With PBE0-D3(BJ), we obtain for gaseous Sr(acnac)2 (acnac: 4-methylamino-3-penten-2-onato) a Sr-N bond length (central atom to ligand) of 2.498 Å, a Sr-O bond length (central atom to ligand) of 2.348 Å, an IAO charge on the central Sr of 1.82 e and a Q<sub>Bader</sub> of the central Sr of 1.66 e.